Simulation summary

| crystal | case | functional | remark | result |
|---|---|---|---|---|
| amorphous ternary oxide containing indium and zinc in a mole ratio of 5 to 1 | O atom (bonded to 2 In and 1 Zn; 3.80 Å from the defect) at interstitial H (charge -1; as a hydroxyl; nearest metals Zn at 2.3 Å, Zn at 2.6 Å, In at 2.7 Å, In at 2.7 Å and In at 3.0 Å) | DFT (r2SCAN) | such values missed their lab check; a learned potential made the glass; it may ionize in a larger cell; metals trap two of the electrons, and in HSE06 such forms are almost never as stable as charge +1; includes a lasting rearrangement of the glass | ¹⁷O NMR quadrupolar coupling parameter C_Q 3.32 MHz; quadrupolar asymmetry 0.56 |
| amorphous ternary oxide containing indium and gallium in a mole ratio of 2 to 1 | O atom (of a hydroxyl; neighbours In at 2.11 Å (which has 5 O), Ga at 2.18 Å (5 O), In at 2.29 Å (5 O); H at 0.978 Å; 0.98 Å from the defect) at interstitial H (charge -1; as a hydroxyl; nearest metals Ga at 2.5 Å, In at 2.6 Å, In at 2.7 Å, Ga at 2.8 Å and In at 3.5 Å) | DFT (r2SCAN) | such values missed their lab check; a learned potential made the glass; it may ionize in a larger cell; metals trap two of the electrons, and in HSE06 such forms are almost never as stable as charge +1 | ¹⁷O NMR quadrupolar coupling parameter C_Q -5.98 MHz; quadrupolar asymmetry 0.70 |
| amorphous ternary oxide containing gallium and zinc in a mole ratio of 1 to 1 | O atom (of a hydroxyl; neighbours Zn at 1.89 Å (which has 4 O), Zn at 1.98 Å (4 O); H at 0.970 Å; 0.97 Å from the defect) at interstitial H (charge -1; as a hydroxyl; nearest metals Zn at 2.4 Å, Zn at 2.4 Å, Zn at 2.6 Å, Zn at 2.7 Å and Zn at 3.2 Å) | DFT (r2SCAN) | such values missed their lab check; a learned potential made the glass; metals trap two of the electrons; includes a lasting rearrangement of the glass; the sign means little, as η is near 1 | ¹⁷O NMR quadrupolar coupling parameter C_Q -6.24 MHz; quadrupolar asymmetry 0.97 |
| amorphous In-Ga oxide (In:Ga = 1:5) | O atom (bonded to 1 In and 2 Ga at 1.80 to 2.08 Å), defect-free, quenched sample 5 | LAK on r2SCAN geometries | such values missed their lab check; a learned potential made the glass | ¹⁷O NMR quadrupolar coupling parameter C_Q 4.95 MHz |